- MoSi2 in I4/mmm, interstitial In: optB86b-vdW on r2SCAN geometries (remark: not checked against measurements; may not be converged with the cell's size; a lower, disordered structure isn't counted; it pushes an atom of Si off its site) In defect formation energy (reference: elemental bulk In) 7.00 eV
- the reaction NiCp(NO)* → Ni(cyclo[CCHCHCHCH])(NO)* + H* on Ni/Si-terminated NiSi(111) precovered with 2.6 Si per nm², 1.16 nm² cell: rev-vdW-DF2 (remark: this method missed its lab check on clean surfaces' barriers; it binds differently on the clean surface) difference in gas-referenced transition-state energy between the covered and clean surfaces (covered − clean) 0.52 eV
- mixed H/Cl-terminated Ge(100)-(2×1), made from the one-H-per-dimer-atom surface by replacing 0.8 H per nm² with Cl, reaction H(surface) + 1/2 Cl2(g) → Cl(surface) + 1/2 H2(g), lateral cell area of 1.28 nm²: RPBE//r2SCAN+rVV10 (remark: r2SCAN+rVV10 missed its lab check on metals) average reaction energy from zero to this coverage -1.43 eV
- regular oxygen atom near the interface of GeO2 on germanium(001), 0.6 Å into the amorphous GeO2 from interface 1, total charge +1, reaction: H in a bond of the channel → H on the interface's O: HSE06 + transition-state theory with a kT/h prefactor (remark: one path at one site in one model; an end point may not be fully relaxed; more than one step, with one saddle converged; not checked against measurements) log10 of the ZPE-corrected reverse rate constant in s⁻¹ at 125 °C -11.5, log10 of the ZPE-corrected reverse rate constant in s⁻¹ at 400 °C -1.3